| Compound | Space group | System | Method | Result |
|---|---|---|---|---|
| Mg8RuAg2 | Immm | 99Ru Mössbauer spectrum | r²SCAN | δIS (Ru, rel. to Ru metal) -0.48 mm/s; Mössbauer quadrupole coupling of ruthenium -0.30 mm/s; electric field gradient (EFG) Vzz at ruthenium nuclei -3.85 ×10²¹ V/m²; asymmetry parameter of the electric field gradient at Ru 0.91 |
| Rh6Al5Si | Immm | - | r²SCAN | average Bader volume of Rh 20.3 Å^3; average Bader volume of Al 5.0 Å^3; average Bader volume of Si 10.6 Å^3 |
| KErO2 | R-3m | - | r2SCAN shifted to the HSE06 gap | ordinary-ray index of refraction at a wavelength of 589 nm 1.85; refractive index at 589 nm for light polarized along c 1.78 |
| YAgO3 | Pbcm | - | r²SCAN | minimum Ag–O interatomic distance 1.97 Å; minimum Y–O interatomic distance 2.29 Å |
| CrRh5Ir2 | I4/mmm | - | r²SCAN | bandgap calculated with spin–orbit coupling (SOC) 0.00 eV |
| Sr2InGa3 | Cm | - | r²SCAN | imaginary part of the dielectric constant due to interband transitions at 0.5 eV 27; imaginary part of the dielectric constant due to interband transitions at 0.75 eV 25; imaginary part of the dielectric constant due to interband transitions at 1 eV 26; imaginary part of the dielectric constant due to interband transitions at 1.25 eV 27; imaginary part of the dielectric constant due to interband transitions at 1.5 eV 28; imaginary part of the dielectric constant due to interband transitions at 2 eV 28 |
| Y3Mg3PdZn2 | P-62m | - | r²SCAN | real part of the dielectric constant at a wavelength of 633 nm -13; absorptive part ε2 of the complex permittivity for 633 nm light 21 |
| Rb2PtSe2 | Immm | - | r2SCAN+rVV10 | electron effective mass along a 0.36 m₀; b-axis electron effective mass 0.59 m₀; electron effective mass me* along the c direction 8.4 m₀ |
| V3O4F2 | P21 | - | r2SCAN+U | average Bader volume of V 7.7 Å^3; average Bader volume of O 12.3 Å^3; average Bader volume of F 11.6 Å^3 |
| KHg2AlSe4 | I222 | - | r2SCAN+rVV10 | V/N 28.6 Å^3/atom |
| Ag4OF3 | C2/m | - | HSE | largest magnitude of the magnetisation integrated over one Ag-centred atomic sphere 0.46 μB; largest magnitude of the magnetisation integrated over one O-centred atomic sphere 0.43 μB |
| Cr2UVO8 | Cmmm | - | r2SCAN+U | net spin moment 0.58 μ_B/atom |
| CrTi6O12 | P-1 | - | r2SCAN+U | average Bader volume of Cr 7.8 Å^3; average Bader volume of Ti 7.5 Å^3; average Bader volume of O 11.6 Å^3 |
| BaCaCoO4 | P2_1/m | - | HSE | computed lowest direct bandgap 3.28 eV |
| LaSnF7 | P2_1/c | - | r2SCAN shifted to the HSE06 gap | static refractive index n(0) 1.46; clamped-ion dielectric permittivity ε(∞) 2.13; index of refraction at 589 nm 1.47; optical birefringence (λ → ∞) 0.012; birefringence value (Δn) at λ = 589 nm 0.012; Abbe coefficient 83 |
| TiSnNbO6 | P-31c | - | HSE | computed band gap 0.00 eV |
| BaCu5As3 | Cmcm | - | r²SCAN | intraband plasma frequency 3.39 eV; rms Fermi velocity ⟨v_F²⟩^(1/2) 4.54 ×10⁵ m/s; ρ·λ 20.8 ×10⁻¹⁶ Ω m²; lowest Drude plasma frequency 2.20 eV; plasma frequency along the direction where it is highest 4.30 eV; best-axis ρλ 13.2 ×10⁻¹⁶ Ω m² |
| La2Y | Immm | - | r²SCAN | n(La 5d) per atom summed over filled states 2.5; lanthanum 5d band centre (filled states only, Fermi level at zero) -0.92 eV; n(La 4f) per atom summed over filled states 0.1; lanthanum 4f band centre (filled states only, Fermi level at zero) -0.56 eV; n(Y 4d) per atom summed over filled states 1.8; yttrium 4d band centre (filled states only, Fermi level at zero) -0.81 eV |
| UAs | R-3m | - | r²SCAN | imaginary part of the dielectric constant due to interband transitions at 0.5 eV 24; imaginary part of the dielectric constant due to interband transitions at 0.75 eV 18; imaginary part of the dielectric constant due to interband transitions at 1 eV 15; imaginary part of the dielectric constant due to interband transitions at 1.25 eV 11; imaginary part of the dielectric constant due to interband transitions at 1.5 eV 9.0; imaginary part of the dielectric constant due to interband transitions at 2 eV 8.5 |
| K3Re2OBr10 | I422 | - | r2SCAN+rVV10 | n(K 3p) per atom summed over filled states 6.0; potassium 3p band centre (filled states only, valence band top at zero) -13.19 eV; n(Re 5d) per atom summed over filled states 5.0; rhenium 5d band centre (filled states only, valence band top at zero) -3.47 eV; n(O 2p) per atom summed over filled states 4.6; oxygen 2p band centre (filled states only, valence band top at zero) -6.66 eV |
| Nd2Ti4O11 | C2/c | - | r²SCAN | average net Bader charge per Nd atom 2.30 e; average net Bader charge per Ti atom 2.30 e; average net Bader charge per O atom -1.25 e |
| Cs2Pu3RuO12 | C2/m | - | r²SCAN | formation energy per atom -2.34 eV/atom |
| Tl2PdSe2 | Pbam | - | r2SCAN+rVV10 | elastic tensor component C11 49.6 GPa; elastic tensor component C12 38.3 GPa; elastic tensor component C13 34.0 GPa; elastic tensor component C22 45.9 GPa; elastic tensor component C23 33.4 GPa; elastic tensor component C33 92.9 GPa |
| TaWS4 | Cmm2 | - | r2SCAN+rVV10 | volume-normalized absorption cross section of a small nanosphere in water (400–700 nm) 2.9 μm²/μm³; volume-normalized absorption cross section of a small nanosphere in water (700–1350 nm) 5.7 μm²/μm³ |